Simulation summary

gas-phase reaction SiCl3(CH2CH2CH3) + SiH3OSiOSiH3 → SiCl(OSiH3)2(SiCl2(CH2CH2CH3)), second reactant: a molecular model of a twofold Si, which is a silylene; surface modeled: silica; ωB97M-V//ωB97X-D3(BJ) (remark: not checked against measurements); Gibbs energy of reaction at 300 °C and 1 bar -25.6 kJ/mol; Gibbs energy of reaction at 400 °C and 1 bar -5.9 kJ/mol